{"compound": "rhombohedral YRh₂PdGa₄", "space_group": "R3̄m, no. 166", "method": "r2SCAN", "unit-cell edge length a [angstrom]": 4.219, "c-axis lattice parameter [angstrom]": 25.75}
{"compound": "tetragonal RuIn₂", "space_group": "P4/mmm, no. 123", "method": "r2SCAN", "unit-cell edge length a [angstrom]": 4.555, "c-axis lattice parameter [angstrom]": 3.045, "density [g/cm3]": 8.693, "avg. NN distance rNN [angstrom]": 2.739, "mean In–neighbor distance (10 nearest neighbors) [angstrom]": 2.993}
{"compound": "orthorhombic IrMoO₅", "space_group": "Amm2, no. 38", "system": "Al atom occupying an Ir lattice site (Al_Ir), substitution level 1/4", "method": "PBEsol", "unit-cell edge length a [angstrom]": 3.734, "unit cell dimension b [angstrom]": 3.844, "c-axis lattice parameter [angstrom]": 12.29, "doped-site bond distance d_avg, averaged over the 6 nearest neighbours [angstrom]": 1.909, "change in cell volume per atom [%]": -1.935}
{"compound": "YAgIn5", "space_group": "P4/mmm", "system": "Zn substituting for In (12-fold site), 1 in 20", "method": "r2SCAN", "unit-cell edge length a [angstrom]": 4.805, "c-axis lattice parameter [angstrom]": 7.346, "doped-site bond distance d_avg, averaged over the 12 nearest neighbours [angstrom]": 3.209, "change in cell volume per atom [%]": -1.479}